Calculated properties

Mg3NbNi8Ga3Ge [Pm-3m] by a learned potential, Reuss's bound at 300 K, on a structure that the potential relaxed and DFT didn't -> K_R (300 K, MLIP) 132.5 GPa
Mg3WO6 [Pc] by a learned potential, Reuss's bound at 300 K, on a structure that the potential relaxed and DFT didn't -> K_R (300 K, MLIP) 152.0 GPa